Calculated properties

Cs2RuBr5Cl (I4mm)
functional: HSE06 hybrid DFT
maximum spin magnetic moment on a single atom: 1.556 Bohr magnetons

Hf$_2$Mo (Cmcm, no. 63)
functional: HSE06 hybrid DFT
V/N: 20.0 Å3/atom

Ba$_2$AuCu (R3m, no. 160), +2.4% uniaxial deformation along [1$\bar{1}$00], cell otherwise fixed
functional: r2SCAN meta-GGA
computed bandgap: 0.00 eV

BaHSBr (P6$_3$mc, no. 186), with the lattice vectors of BaHSI
functional: r2SCAN+D3(BJ)-ATM
low-frequency dielectric constant: 8.1